{"compound": "MeOH adsorbed on bare WC(0001), ending in W", "system": "molecular adsorption, coverage 1.14 nm⁻²", "method": "r2SCAN+rVV10", "length of the shortest adsorbate-to-surface O-W bond [angstrom]": 2.26, "largest C-O bond length change upon adsorption [angstrom]": 0.022, "largest O-H bond length change upon adsorption [angstrom]": 0.008, "largest C-H bond length change upon adsorption [angstrom]": -0.005}